Q: What does r2SCAN+rVV10 give for Ru in an interstitial position in Bi3SbTe6 [R-3m, no. 166] (ordered alloy)?
A: The Bader charge of the Ru atom (defect charge +2) is 0.08 e, the Bader charge of the Ru atom (defect charge +1) is 0.02 e, the Bader charge of the Ru atom (defect charge 0) is -0.02 e and the Bader charge of the Ru atom (defect charge -2) is -0.39 e.